ordered AlP₀.₂₅As₀.₇₅ (Pmm2) was studied in LAK (remark: without LO-TO splitting), where its maximum zone-center phonon frequency (no LO-TO splitting) equals 418 cm-1.
Mg₃Hg₂ZnSe₆ (P3m1) was studied in DFT (PBE), where its bulk modulus K equals 45 GPa.
Within WC, Li4Ti2SnSiO10 (P-4m2) is found to have an average electron effective mass of 2.22 m_e.
ZnGePSb (Pmm2) was studied in revPBE, where its calculated bandgap equals 0.00 eV.